{"compound": "Cd3S2Se", "space_group": "No. 160", "method": "DFT (r2SCAN)", "volume [Å³ per atom]": 26.5}
{"compound": "ZnO", "space_group": "F-43m", "system": "-1.2% uniaxial strain along [001]", "method": "DFT (r2SCAN)", "calculated band gap [eV]": 1.10, "lab value": "unstrained ZnO (zinc blende, F-43m): band gap 3.27 eV"}
{"compound": "SnMgSe2", "space_group": "No. 164", "method": "optB88-vdW", "calculated smallest direct gap [eV]": 0.573}
{"compound": "BiAgBa", "space_group": "No. 194", "method": "GAM", "calculated band gap [eV]": 0.00}
{"compound": "Pt2AgZn", "space_group": "P4/mmm", "system": "at 6 GPa", "method": "hybrid DFT (HSE06)", "remark": "doubtful", "mean Fermi velocity [10⁵ m/s]": 12.06}
{"compound": "InAl3PSb3", "space_group": "R3m", "system": "-2% uniaxial strain along [11-20]", "method": "DFT (PBEsol)", "energy relative to the unstrained cell [meV/atom]": 2.885, "uniaxial stress, positive in tension [GPa]": -1.655}
{"compound": "ordered Ga0.25Al0.75P0.5Sb0.5", "space_group": "No. 160", "system": "+3.6% shear strain between [11-20] and [1-100]", "method": "DFT (LDA)", "calculated band gap [eV]": 0.00}
{"compound": "GaAu2Ba", "space_group": "No. 166", "method": "DFT (PBEsol)", "volume [Å³ per atom]": 24.9}